First-principles data

With TPSS, we obtain for SrSnS₃ (space group #38) a density of states within about 0.2 eV of the Fermi level of 0.232 states/eV per atom. With DFT-PBEsol, we obtain for TiAlO3 (space group R3c) a density of states within about 0.2 eV of the Fermi level of 0.498 states/eV per atom, a spin polarisation near the Fermi level of 99.54 % and a largest spin moment on one atom of 0.679 μB. Calculations on AlBiFe₂O₆ (space group #12) (in the unit cell of ScBiFe₂O₆) with DFT-r2SCAN yield a density of states within about 0.2 eV of the Fermi level of 0.344 states/eV per atom, a spin polarisation near the Fermi level of -20.05 % and a largest spin moment on one atom of 3.414 μB. With DFT-PBE, we obtain for Zr2Ti3N5 (space group R-3m) (+1% biaxial strain in the (0001) plane, other dimensions held) a density of states within about 0.2 eV of the Fermi level of 0.418 states/eV per atom, an energy relative to the unstrained cell of 3.592 meV/atom and a mean in-plane stress, positive in tension of 5.592 GPa. Calculations on niobium disulphide (space group #136) with DFT (LDA) yield a density of states within about 0.2 eV of the Fermi level of 0.517 states/eV per atom. Calculations on Hg₂SSe (space group #38) with r2SCAN+SOC yield a density of states within about 0.2 eV of the Fermi level of 0.349 states/eV per atom and a mean Fermi velocity of 5.477 10⁵ m/s. With r2SCAN+rVV10, we obtain for CuSn₃O₄ (space group #99) ((001)-plane biaxial strain: +2%) a density of states within about 0.2 eV of the Fermi level of 0.213 states/eV per atom, an energy relative to the unstrained cell of 8.413 meV/atom and a mean in-plane stress, positive in tension of 4.120 GPa. With WC, we obtain for ZrSeTe (space group #187) (+2% [11-20] uniaxial strain) (remark: doubtful) a density of states within about 0.2 eV of the Fermi level of 0.401 states/eV per atom. Calculations on Ru9Pt (space group P-6m2) with SCAN yield a density of states within about 0.2 eV of the Fermi level of 0.816 states/eV per atom. With DFT (LDA), we obtain for Pt₂Pd₂Si₃Ge (space group #6) a density of states within about 0.2 eV of the Fermi level of 0.279 states/eV per atom. With DFT-PBE, we obtain for YNi₂P₂ (space group #139) a density of states within about 0.2 eV of the Fermi level of 0.313 states/eV per atom. Calculations on Zr2Ta2WRe (space group C2/m) with WC yield a density of states within about 0.2 eV of the Fermi level of 0.614 states/eV per atom. With PBE+D3, we obtain for lutetium monosulfide (space group #216) a density of states within about 0.2 eV of the Fermi level of 0.479 states/eV per atom, a mean Fermi velocity of 6.067 10⁵ m/s, a shear modulus (Hill average) of 15.97 GPa, a Young's modulus (Hill average) of 44.45 GPa and an energy relative to the rocksalt structure of 419.8 meV/atom. With DFT-PBE, we obtain for K2NiF4-type Ba2RuO4 (space group I4/mmm) (-2% uniaxial strain along [100]) a density of states within about 0.2 eV of the Fermi level of 0.529 states/eV per atom, an energy relative to the unstrained cell of 1.679 meV/atom and a uniaxial stress, positive in tension of -2.116 GPa. Calculations on ZrTiGe₂Si₂ (space group #22) ((001)-plane biaxial strain: +1.5%) with rSCAN yield a density of states within about 0.2 eV of the Fermi level of 0.333 states/eV per atom. With DFT-PBE, we obtain for PtCoO₂ (space group #166) (remark: doubtful) a density of states within about 0.2 eV of the Fermi level of 0.172 states/eV per atom and a mean Fermi velocity of 6.018 10⁵ m/s.